Computed values

Crystal & Space group & System & Method & Remark & Result \\
\hline
monoclinic LaCrN$_{3}$ & C2/c & - & GW (G0W0 from r2SCAN) & - & computed band gap 2.12 eV \\
Sr2Ir3AuGe4 & P-4m2 & - & r2SCAN meta-GGA & - & field gradient Vzz (Au) 17.5 ×10²¹ V/m²; field gradient's asymmetry (Au) 0.00 \\
monoclinic Ba$_{2}$Ir$_{2}$In$_{3}$ & C2/m & - & r2SCAN meta-GGA & - & quadrupole coupling size (Ir) 499 MHz; highest NQR line (Ir) 269 MHz \\
orthorhombic MgIrIn & Pmmm & - & r2SCAN meta-GGA & - & quadrupole coupling size (Ir) 358 MHz; highest NQR line (Ir) 195 MHz \\
La2PtCu4Ge3 & P-4m2 & - & r2SCAN meta-GGA & - & field gradient Vzz (Pt) 19.4 ×10²¹ V/m²; field gradient's asymmetry (Pt) 0.00 \\
trigonal Ni$_{2}$Pt$_{7}$ & P$\bar{3}$1m & - & r2SCAN with spin–orbit coupling & - & orbital moments (spins along c, Ni) 0.029 μB; orbital moments (spins along [1 −1 0], Ni) 0.011 μB \\
monoclinic AgMo(SO$_{4}$)$_{2}$ & C2/m & - & r2SCAN+U & - & electrons per atom (filled shells, O 2p) 4.9; band centre from the valence band top (filled shells, O 2p) -4.31 eV \\
monoclinic Mn$_{2}$PdAu$_{2}$ & C2/m & - & r2SCAN with spin–orbit coupling & - & orbital moments (spins along [301], Mn) 0.008 μB; orbital moments (spins along [301], Pd) 0.001 μB; orbital moments (spins along [301], Au) 0.011 μB; orbital moments (spins along b, Mn) 0.008 μB \\
1T-PtS2 & P-3m1 & Mn on Pt's site & HSE06 hybrid DFT & - & transition level above valence band (0/-1) 0.64 eV; transition level below conduction band (0/-1) 0.58 eV \\
orthorhombic FeNi$_{2}$Pt$_{3}$ & Cmmm & - & r2SCAN with spin–orbit coupling & - & orbital moments (spins along c, Fe) 0.089 μB; orbital moments (spins along a, Fe) 0.077 μB \\
tetragonal Fe$_{14}$RhIr & P4/mmm & - & r2SCAN meta-GGA & - & field gradient Vzz (Ir) 1.05 ×10²¹ V/m²; field gradient's asymmetry (Ir) 0.00; quadrupole coupling size (Ir) 20.8 MHz; highest NQR line (Ir) 10.4 MHz \\
monoclinic NiGeS$_{3}$ & C2/m & conduction-band electrons & HSE06 with spin–orbit coupling & - & Seebeck coefficient at 300 K (doping 1e+18 per cm³) -534 μV/K; Seebeck coefficient at 300 K (doping 1e+19 per cm³) -337 μV/K; Seebeck coefficient at 300 K (doping 1e+20 per cm³) -158 μV/K; Seebeck coefficient at 300 K (doping 1e+21 per cm³) -74 μV/K \\
triclinic Na$_{4}$CrO$_{4}$ & P$\bar{1}$ & - & r2SCAN with spin–orbit coupling & - & orbital moments (spins along [−0.55 1 0.06], Cr) -0.027 μB; orbital moments (spins along [4 1 −2], Cr) -0.026 μB \\
monoclinic HgRuBr$_{6}$ & C2/m & - & r2SCAN+rVV10 & - & field gradient Vzz (Hg) 37.1 ×10²¹ V/m²; field gradient's asymmetry (Hg) 0.27; quadrupole coupling size (Hg) 347 MHz; highest NQR line (Hg) 176 MHz \\
cubic Zn$_{2}$Ge$_{3}$O$_{8}$ & P4$_{3}$32 & - & GW (G0W0 from r2SCAN) & - & computed band gap 5.38 eV \\
monoclinic TiSi$_{2}$O$_{6}$ & C2/c & niobium replacing titanium, optimal growth conditions for forming the defect & r2SCAN with HSE06 band edges & - & formation energy with Fermi level in mid gap -0.88 eV \\
triclinic KMn(PO$_{4}$)$_{2}$ & P$\bar{1}$ & - & r2SCAN+U shifted to the HSE06 gap & - & refractive index at 589 nm 1.46 \\
monoclinic La$_{2}$YCo$_{2}$ & C2/c & - & r2SCAN meta-GGA & - & mean spins by Hirshfeld partitioning (Co) 0.76 μB \\
rhombohedral Sr$_{6}$PdCu & R$\bar{3}$ & - & r2SCAN meta-GGA & - & log moment slope with log volume -0.17 \\
orthorhombic GaAsO$_{4}$ (gallium arsenate) & C222$_{1}$ & at a temperature of 300 K & r2SCAN meta-GGA & - & four phonon percent of heat carrying phonons scattering 6; tunnelling percent of conductivity 4 \\
Sr4IrCl3 & P2/c & - & r2SCAN+rVV10 & - & plasma frequency 0.68 eV; rms Fermi velocity 2.33 ×10⁵ m/s; resistivity times mean free path 294 ×10⁻¹⁶ Ω m²; lowest plasma frequency 0.25 eV; highest plasma frequency 1.09 eV; resistivity times mean free path along best axis 125 ×10⁻¹⁶ Ω m² \\
M'-yttrium tantalate & - & tungsten replacing tantalum, optimal growth conditions for forming the defect & r2SCAN with HSE06 band edges & - & formation energy with Fermi level in mid gap -0.71 eV \\
orthorhombic BaPdAs$_{2}$ & Cmcm & - & r2SCAN with spin–orbit coupling & The undoped crystal's own electrons and holes change the coefficient by 10 μV/K or more up to 10²¹ per cm³ at 300 K, up to 10²¹ at 600 K and up to 10²¹ at 900 K, and the second set's often at heavier doping and lower temperature too. Those values, of which some even have their sign reversed, hang on the overlap, and on giving electrons and holes the same relaxation time. r2SCAN can close a real gap & undoped Seebeck coefficient (300 K) 4 μV/K \\
rhombohedral ordered Ba$_{1.5}$Sr$_{0.5}$ZnWO$_{6}$ & R3m & lanthanum replacing barium, Wyck. 3a, frac. coords. 0 0 0.5, most defect-favoring growth limit & r2SCAN with HSE06 band edges & further charges may be stable & formation energy with Fermi level in mid gap -0.79 eV \\
Ba2AuGa3Sn4 & P-4m2 & - & r2SCAN meta-GGA & - & quadrupole coupling size (Au) 87.5 MHz; highest NQR line (Au) 43.8 MHz \\
tetragonal CuGa$_{2}$AsSe$_{2}$ & I$\bar{4}$m2 & selenium monovacancy & HSE06 hybrid DFT & further charges may be stable & transition level above valence band (0/-2) 0.81 eV; transition level below conduction band (0/-2) 0.08 eV \\
monoclinic BeCN$_{2}$ & Cm & - & r2SCAN+rVV10 and r2SCAN & - & electron polaron mass 1.6 m_e \\
orthorhombic RhPO$_{4}$ (rhodium phosphate) & Imma & - & r2SCAN meta-GGA & - & electron Frohlich coupling 1.19; electron polaron binding 108 meV; electron polaron mass 1.6 m_e; hole polaron mass 6.2 m_e \\
SbTeSe glass (atomic ratio Sb:Te:Se = 17:47:36) & - & - & r2SCAN+rVV10 & - & formation energy 0.002 eV/atom \\
orthorhombic SrGeS$_{2}$ & Pmc2$_{1}$ & - & r2SCAN meta-GGA & - & rms displacement along one axis at 0 K (Sr) 0.044 Å; rms displacement along one axis at 0 K (Ge) 0.047 Å; rms displacement along one axis at 0 K (S) 0.055 Å \\
monoclinic Zn$_{2}$Al$_{2}$S$_{5}$ & P2$_{1}$ & conduction-band electrons & HSE06 with spin–orbit coupling & - & Seebeck coefficient at 600 K (doping 1e+21 per cm³) -91 μV/K \\
tetragonal Ba$_{2}$Ir$_{3}$AuSn$_{4}$ & P$\bar{4}$m2 & - & r2SCAN meta-GGA & - & quadrupole coupling size (Au) 201 MHz; highest NQR line (Au) 101 MHz \\